Computed values

Formula & System & Theory & Remark & Result \\
\hline
a-SiO$_2$ substrate with 4.1 Si-CH$_3$ sites per square nanometre & methoxo(methyl)bis(methylcyclopentadienyl)hafnium adsorbed, in-plane cell area 1.45 nm² & transition-state theory on HSE06-D3(BJ)//r2SCAN+rVV10 & not checked against measurements; one patch of a glass that a learned potential made; the slab may have a lower form & Arrhenius activation energy of molecular desorption (250 °C) 0.75 eV; log10 of the rate constant of molecular desorption in s⁻¹ (150 °C) 9.3; log10 of the rate constant of molecular desorption in s⁻¹ (250 °C) 11.1; log10 of the rate constant of molecular desorption in s⁻¹ (350 °C) 12.2; log10 of the rate constant of molecular desorption in s⁻¹ (450 °C) 13.0 \\
clean TiN(100) & tetrakis(dimethylamido)molybdenum adsorbed on a full inhibitor layer of bis(dimethylamino)dimethylsilane (bound by SiMe2(NMe2)2 → SiC4H12N* + C2H6N*; 1.1 per nm²), in-plane cell area 1.78 nm² & transition-state theory on r2SCAN+rVV10 & not checked against measurements; its electronic state is in doubt; with estimated vibrations & Arrhenius activation energy of molecular desorption (250 °C) 0.66 eV; log10 of the prefactor of molecular desorption in s⁻¹ (250 °C) 18.6; log10 of the rate constant of molecular desorption in s⁻¹ (150 °C) 10.8; log10 of the rate constant of molecular desorption in s⁻¹ (250 °C) 12.3 \\